Calculations on Ho2NiAs2 (P63/mmc) with r²SCAN yield a L* value of 70, an a* coordinate in CIELAB color space of -1, a b* of 3 and a colour coordinate C* (CIELAB) of 3.